Computed values

Within r2SCAN+rVV10 on r2SCAN geometries, one impact of a neutral 25 eV Ar atom on α-quartz SiO2(0001) with 9.7 geminal silanols per nm², after 6.3 exchanges per nm² of OH for Cl (incident along the normal, aimed at a point 0.1 Å from the highest Si atom, on a line that passes 1.97 Å from Cl 2.7 Å above the top and 1.32 Å from H 1.7 Å above the top, slab at 0 K) (remark: not checked against measurements; one trajectory, not a mean; too near zero to tell its sign) is found to have a net energy change of the relaxed slab plus any departed species at rest, relative to the pristine slab and the free projectile of 0.35 eV.
One impact of a neutral 5 eV O atom on reconstructed bare β-Si₃N₄(0001) (normal incidence, aimed 0.1 Å from the highest Si atom, along a line passing 0.10 Å from Si 0.6 Å below the top and 1.66 Å from N at the top, slab at 0 K) was studied in r²SCAN (remark: not checked against measurements; one trajectory, not a mean), where its energy of the relaxed slab containing the O, plus the ejecta at rest, minus that of the untouched slab and the free projectile equals -3.53 eV.